- SrPdF4 (I4/mcm), at 300 K: DFT-r2SCAN third- to second-order force ratio F_3/F_2 in percent at classical thermal displacements 21, 4ph percentage of the scattering rate of heat-carrying modes 9, off-diagonal contribution to lattice thermal conductivity in percent 5
- ordered Cd₀.₂₅Zn₀.₇₅Se (P4̄m2), T/K = 300: r²SCAN+rVV10 median heat-carrier MFP 95 nm, median velocity of the phonons responsible for heat conduction 2.0 km/s, thermal-conductivity-weighted median phonon lifetime 49 ps
- Ba₂MnTiO₆ (R3̄m), T/K = 600: r²SCAN+U cutoff frequency for 50% of the phonon heat transport in 100 nm grains 68 cm⁻¹, cutoff frequency for 90% of the phonon heat transport in 100 nm grains 314 cm⁻¹
- BaDy₂PdO₅ (P4/mbm): DFT-r2SCAN rms displacement of O along c at 298 K 0.084 Å, square root of the mean-square displacement (MSD) of O along an axis normal to c at 298 K 0.091 Å
- AgF (Pm-3m): HSE06 + spin-orbit coupling Seebeck coefficient α at 900 K without doping -499 μV K⁻¹
- NaHoS₂ (R3̄m): DFT-r2SCAN rms displacement of Na along c at 298 K 0.120 Å, square root of the mean-square displacement (MSD) of Na along an axis normal to c at 298 K 0.133 Å, rms displacement of Ho along c at 298 K 0.096 Å, square root of the mean-square displacement (MSD) of Ho along an axis normal to c at 298 K 0.078 Å, rms displacement of S along c at 298 K 0.091 Å, square root of the mean-square displacement (MSD) of S along an axis normal to c at 298 K 0.086 Å
- double perovskite Ba₂MgTeO₆, p-type transport: r²SCAN + spin-orbit coupling Seebeck coefficient α for a doping density of 1e+18/cm³ at 900 K 848 μV K⁻¹, Seebeck coefficient α for a doping density of 1e+19/cm³ at 900 K 650 μV K⁻¹, Seebeck coefficient α for a doping density of 1e+20/cm³ at 900 K 452 μV K⁻¹, Seebeck coefficient α for a doping density of 1e+21/cm³ at 900 K 254 μV K⁻¹
- SrCaCr(PO₄)₂ (P1̄): r²SCAN+U and HSE06 wavenumber ν̃ of the most intense IR line 1010 cm⁻¹, highest infrared intensity among the vibrational modes 1169 km/mol, combined IR intensity of all vibrational modes 8490 km/mol, frequency of the highest polar LO mode 1181 cm⁻¹
- HfZrGe2O8 (I-4m2): DFT-r2SCAN phonon contribution to the Helmholtz free energy (T = 50 K) 75 meV atom⁻¹, phonon contribution to the Helmholtz free energy (T = 100 K) 74 meV atom⁻¹, phonon contribution to the Helmholtz free energy (T = 200 K) 66 meV atom⁻¹, phonon contribution to the Helmholtz free energy (T = 298 K) 51 meV atom⁻¹, phonon contribution to the Helmholtz free energy (T = 600 K) -29 meV atom⁻¹, phonon contribution to the Helmholtz free energy (T = 1000 K) -189 meV atom⁻¹
- hexagonal YGaO₃ (P6₃cm): DFT-r2SCAN wavenumber ν̃ of the most intense IR line 334 cm⁻¹, highest infrared intensity among the vibrational modes 2251 km/mol, combined IR intensity of all vibrational modes 3685 km/mol, frequency of the highest polar LO mode 729 cm⁻¹
- rhombohedral lanthanum gallate (R3̄c), Ga 2p3/2 XPS peak: DFT-HSE06 core-electron binding energy (CEBE) measured from the VB top 1111.59 eV
- NiMn₂O₆ (P3̄1m): r²SCAN+U square root of the per-axis mean-square displacement (MSD) of Ni at 0 K 0.038 Å, square root of the per-axis mean-square displacement (MSD) of Mn at 0 K 0.037 Å, square root of the per-axis mean-square displacement (MSD) of O at 0 K 0.054 Å
- carbonyl sulfide (R3m): r²SCAN+rVV10 and r²SCAN max. thickness-shear k² 1.8 %, highest transverse thin-film piezoelectric coefficient e_31,f 0.04 C m⁻², largest energy harvesting figure of merit e_31,f²/ε 0.1 GPa
- C₈H₈CuN₆O₄ (P2₁/c), N 1s XPS peak, reference: TiN, in space group 225: DFT-r2SCAN core-electron binding energy (CEBE) measured from the VB top 398.95 eV, XPS binding energy shift 1.78 eV, initial-state shift 0.18 eV, screening contribution to the core-level shift 1.61 eV
- Mg2Ga2Se2S3 (P-3m1), at 600 K: r²SCAN+rVV10 frequency at which the normalised accumulated lattice thermal conductivity reaches 50% 65 cm⁻¹, frequency at which the normalised accumulated lattice thermal conductivity reaches 90% 132 cm⁻¹
- CaGa (Cmcm): DFT-r2SCAN total e–ph coupling constant 0.59, percentage of the electron-phonon coupling constant λ from the three lowest branches 67 %, critical temperature for superconductivity 1.0 K, anisotropic superconducting transition temperature 1.9 K, critical temperature T_c estimated with McMillan's equation 1.3 K, Allen–Dynes T_c 1.3 K